Simulation summary

interstitial O in amorphous InGaZnO4 (cooled at 3 K/ps), at a site where it rests at charge 0 as a peroxide ion, with O bonded to Ga at 2.04 Å, Zn at 2.13 Å, In at 2.27 Å, and O bonded to In at 2.16 Å, In at 2.20 Å by r2SCAN meta-GGA (remark: a learned potential made the glass; not checked against measurements, and a related check on crystals missed; the RPA puts such levels lower in energy; one site in one model; includes a lasting rearrangement of the glass) => transition level below conduction band (0/-2) 0.63 eV